DFT-HSE06 run on MgGeAs2 (magnesium germanium diarsenide) (I-42d, No. 122), Ga-on-Ge substitution (Ga_Ge), 1 of 8 replaced (remark: doubtful: it includes the strain energy of another functional's geometry) finished: substitution energy = 0.39 eV
r2SCAN+rVV10 run on beta-selenious anhydride, Nb-on-Se substitution (Nb_Se) (site 1 of 2), 1 of 8 replaced finished: net spin moment of the cell = 1 μB
HSE03 run on (100)-oriented Pt5Co surface (Cmmm, No. 65), thickness t = 7.7 Å (remark: doubtful: the cells may be in different spin or electronic states, so their differences needn't come from the stated change) finished: density of states within about 0.2 eV of the Fermi level = 0.609 states/eV per atom, spin polarisation near the Fermi level = 5.29 %, largest spin moment on one atom = 2.609 μB
DFT-PBEsol run on Cu3AsTe4 (Pmn21, No. 31), Al-on-As substitution (Al_As), 1 of 4 replaced finished: substitution energy = -1.38 eV
DFT-PBEsol run on CuNiCoTi (P4mm, No. 99) finished: density of states within about 0.2 eV of the Fermi level = 0.480 states/eV per atom, mean Fermi velocity = 2.133 10⁵ m/s, spin polarisation near the Fermi level = -19.64 %, shear modulus (Hill average) = 61.67 GPa, Young's modulus (Hill average) = 167.2 GPa, elastic constant C11 = 225.2 GPa
mBEEF run on RhAgCaH6 (F-43m, No. 216), Na-on-Ca substitution (Na_Ca), 1 of 8 replaced (remark: doubtful: it includes the strain energy of another functional's geometry) finished: substitution energy = 3.73 eV
mTASK run on ferroelectric rubidium dihydrogen orthophosphate (Fdd2, No. 43), F-on-O substitution (F_O) (next to 1 H and 1 P), 1 of 16 replaced finished: largest spin moment on one atom = 0.028 μB
mBEEF run on AgAl3 (P4/nmm), (110) surface, 10.2 Å film finished: work function = 4.58 eV
PBEsol+D3(BJ)+U run on CaMg6Gd (P-6m2) finished: density of states within about 0.4 eV of the Fermi level = 0.671 states/eV per atom, spin polarisation near the Fermi level = -0.20 %, largest spin moment on one atom = 7.113 μB
DFT-PBEsol run on YSi2 (yttrium disilicide), (10-11)-oriented slab, approx. thickness 8 Å, Sn instead of the outermost Si finished: work function = 4.05 eV
DFT-r2SCAN run on BaSi2 (barium silicide) (P6/mmm, No. 191), neutral S interstitial (S_i), cell size N_atoms = 36 finished: density of states within about 0.4 eV of the Fermi level = 0.499 states/eV per atom
GFN1-xTB (tight binding) run on HfZr3S6 (C2/m) finished: density of states within about 0.4 eV of the Fermi level = 1.962 states/eV per atom
DFT-HSE06 run on (001)-oriented Cu2Co surface (P2/m, No. 10), thickness t = 12.3 Å finished: work function = 4.83 eV
HISS+SOC run on AgSbSe (Pnma), (010) surface, 6.4 Å film finished: calculated smallest direct gap = 1.554 eV
BEEF-vdW run on CsCl-type ruthenium monosilicide (Pm-3m, No. 221) finished: density of states within about 0.4 eV of the Fermi level = 0.154 states/eV per atom
BEEF-vdW run on Al4NiGdGe2 (R-3m, No. 166) (remark: doubtful) finished: spin polarisation near the Fermi level = -17.27 %
DFT-HSE06 run on (100)-oriented ZnMg2O3 surface (Cmc21, No. 36), thickness t = 14.7 Å finished: ionization energy = 6.48 eV
DFT-r2SCAN run on Sr2PtH6 (Cmce), (110) surface, 7.7 Å film finished: electron affinity = 1.70 eV
r2SCAN+D4 run on (11-20)-oriented ordered Hg0.5Zn0.5O surface (R-3m, No. 166), thickness t = 8.0 Å finished: electron affinity = 4.17 eV
OFR2 run on Ga6RhIr2 (P-3m1, No. 164), neutral Ir vacancy defect (Vac_Ir), 36-atom cell, μ_i = μ_i(pure element) (remark: doubtful: it includes the strain energy of another functional's geometry) finished: defect formation energy = 1.51 eV
AM05 run on MAX-phase niobium gallium carbide, As-on-Ga substitution (As_Ga), 1 of 8 replaced finished: density of states within about 0.4 eV of the Fermi level = 0.434 states/eV per atom
DFT-r2SCAN run on Y3Au4Ga2 (C2/m), (010) surface, 4.5 Å film finished: mean distance to the nearest neighbour = 2.773 Å, distance between the film's outermost nuclei = 2.816 Å, shortest distance between two atoms = 2.666 Å
DFT-PBEsol run on CaLaCuSSe2 (Cmcm), neutral La vacancy, 36-atom cell, from the pure elements finished: defect formation energy = 7.14 eV
rev-vdW-DF2 run on FeCo4Al3 (P4/mmm) finished: density of states within about 0.4 eV of the Fermi level = 0.539 states/eV per atom, spin polarisation near the Fermi level = -12.38 %, largest spin moment on one atom = 2.744 μB
PET-OMAD-S (machine-learned potential) run on MgIn2Ga9 (P4/mmm), neutral In-on-Ga antisite (site 1 of 4), 24-atom cell, from the pure elements finished: defect formation energy = 0.18 eV
r2SCAN-L run on (100)-oriented GaIrZr4 surface (I422, No. 97), thickness t = 13.2 Å (remark: doubtful: it includes the strain energy of another functional's geometry) finished: surface energy = 1.92 J/m2
PET-MAD-S 1.6+D3(BJ) (machine-learned potential) run on ordered ZnTe0.25Se0.75 (R-3m, No. 166) finished: energy of formation = -0.66 eV/atom
MS-B86bl run on ordered Sn0.3125Ge0.4375Si0.25 (P3m1, No. 156), Pb-on-Sn substitution (Pb_Sn) (next to 3 Si and 1 Sn), 1 of 15 replaced (remark: doubtful: it includes the strain energy of another functional's geometry) finished: substitution energy = 0.64 eV
DFT-r2SCAN run on famatinite Cu3SbS4, Ga-on-Sb substitution (Ga_Sb), 1 of 4 replaced finished: substitution energy = -1.72 eV
r2SCAN+SOC run on (10-10)-oriented In3Cu2Au3Pd surface (P-62m, No. 189), thickness t = 19.8 Å (remark: doubtful) finished: density of states within about 0.2 eV of the Fermi level = 0.320 states/eV per atom
r2SCAN+rVV10 run on (110)-oriented NiMoNb2 surface (P4/mmm, No. 123), thickness t = 4.5 Å finished: work function = 4.35 eV
DFT-PBEsol run on (100)-oriented CuFrO surface (Cmcm, No. 63), thickness t = 6.1 Å finished: calculated smallest direct gap = 0.633 eV